| Crystal | Symmetry | System | Theory | Remark | Lowest optical phonon at the zone centre (negative if imaginary) [cm⁻¹] |
|---|---|---|---|---|---|
| orthorhombic Si₇Ge₃Sn₄ | Imm2, no. 44 | - | PET-OMat-S (machine-learned potential) | - | 37.80 |
| orthorhombic ZnMgSeTe | Pmm2, no. 25 | +1.5% biaxial strain in the (001) plane, other dimensions held | WC | - | 60.09 |
| ZrTiS4 | P-3m1 | - | PBE+D3(BJ) | - | 38.44 |
| AlGa5Se6 | - | sheet, -1.5% biaxial strain in its plane | PET-MAD-S 1.6+D3(BJ) (machine-learned potential) | - | 54.60 |
| Li2AuSn | F-43m | - | PET-OMat-S (machine-learned potential) | - | 108.6 |
| MgHgZn2 | Fm-3m | on the lattice of MgAuZn2 | PET-OMat-S (machine-learned potential) | - | 121.8 |
| cubic Ti-Sn compound Ti₃Sn | Pm3̄m, no. 221 | - | GGA-PBE | - | 156.6 |
| cubic Sr-Ga compound Sr₃Ga | Fm3̄m, no. 225 | - | SevenNet-l3i5 (machine-learned potential) | - | 39.77 |
| ZrSiN2 | Pmmn | - | PET-OMat-S (machine-learned potential) | - | -447.2 |
| orthorhombic tantalum oxide Ta₂O₅ | Cmmm, no. 65 | +3% uniaxial strain along [100] | GGA-PBE | - | -72.69 |
| C | Fd-3m | +0.5% biaxial strain in the (111) plane | GGA-PBE | - | 1280 |
| tetragonal Sr-Mn-In compound SrMnIn₂ | P4/nmm, no. 129 | - | PET-OMat-S (machine-learned potential) | doubtful: it relaxed to a cell whose proportions differ from the given one's by over 8% | 24.44 |
| rhombohedral HgCdSSe | R3m, no. 160 | +2.4% uniaxial strain along [0001], other dimensions held | GGA-PBEsol | - | 30.04 |
| tetragonal WSi2 | I4/mmm | - | GGA-PBEsol | - | 263.0 |
| monoclinic GeZr₂O₆ | C2, no. 5 | - | MACE-MPA-0+D3(BJ) (machine-learned potential) | - | 100.2 |
| zinc-blende ZnS | F-43m | -3.6% biaxial strain in the (001) plane, other dimensions held | DFT-LDA | - | 331.0 |